Simulation summary

- trimethylsilylated α-cristobalite SiO$_2$(101) (2.4 OSiMe3/nm², 2.4 OH/nm²), band of the rock of CH3 bonded to Si (mixed with the antisymmetric Si-C stretch of CH3 bonded to Si; the 3rd highest in wavenumber of 3 such; one mode per cell) at the reacting site after the step O-H* + HfCl4 → O-HfCl3* + HCl, computational cell 1.6 nm² in area: r2SCAN+rVV10 (remark: one of several forms of this termination; the product may have lower forms) participation of the named motion in the band 61 %